Calculated properties

According to r²SCAN, F on N's site next to In on Ga's site in wurtzite GaN (P63mc) (charge +2) (remark: such values missed their lab check, which had only other elements) has a mean initial-state Ga 2p binding energy shift of 2 atoms at 2.7 Å from the defect centre, relative to the pristine crystal of 1.56 eV, an initial-state Ga 2p core-level binding energy shift relative to the pristine crystal for an atom 2.8 Å from the defect center of 1.54 eV, a mean initial-state Ga 2p binding energy shift of 2 atoms at 3.8 Å from the defect centre, relative to the pristine crystal of 0.61 eV and a mean initial-state Ga 2p binding energy shift of 2 atoms at 4.1 Å from the defect centre, relative to the pristine crystal of 0.61 eV.

According to r²SCAN, a complex of F on the O site and Sn on the Ga site in beta-Ga₂O₃ (charge 0, O position with CN 3 and d(O–Ga) = 1.84–1.94 Å, plus Ga position with CN 6 and d(Ga–O) = 1.94–2.07 Å) (remark: such values missed their lab check, which had only other elements) has an initial-state Ga 2p core-level binding energy shift relative to the pristine crystal for an atom 2.2 Å from the defect center of 0.50 eV, an initial-state Ga 2p core-level binding energy shift relative to the pristine crystal for an atom 2.3 Å from the defect center of 0.34 eV, an initial-state Ga 2p core-level binding energy shift relative to the pristine crystal for an atom 3.4 Å from the defect center of 0.02 eV and an initial-state Ga 2p core-level binding energy shift relative to the pristine crystal for an atom 3.9 Å from the defect center of 0.05 eV.